Simulation summary

HCOO adsorbed on Rh(211) precovered with 1.7 (Cp) per nm², 1.78 nm² cell
functional: rev-vdW-DF2
remark: this method missed its lab check on clean surfaces; the search may have missed a lower arrangement of the layer
formation energy (gas-phase references: H₂O, CH₄, H₂): 0.64 eV

SiOC(CH₃)(CHC(CH₃)(O)) adsorbed on the Ir(100) surface
functional: optB88-vdW//rev-vdW-DF2
remark: the same calculation in rev-vdW-DF2 missed its lab check
ΔE_form (ref. CH₄(g), H₂O(g), SiH₄(g), H₂(g)): 1.47 eV

interstitial O near the interface of SiO2 on the polar faces of 4H-SiC (model 3), 4.6 Å into the 4H-SiC from interface 1, the Si face, (0001), of 4H-SiC against SiO2, bonded to 1 C + 1 Si at charge 0, bonded to 3 Si at charge -2, Fermi level at the VBM of 4H-SiC, against O2 molecules
functional: r2SCAN
remark: one site in one model; not checked against measurements
formation energy (q = 0): 0.65 eV
formation energy (q = -1): 3.62 eV
formation energy (q = -2): 5.34 eV

HCOO on ruthenium(0001) with a chd precoverage of 1.9 per nm², 1.59 nm² cell, chd: 1,3-cyclohexadiene
functional: rev-vdW-DF2
remark: this method missed its lab check on clean surfaces
formation energy (gas-phase references: H₂O, CH₄, H₂): 0.59 eV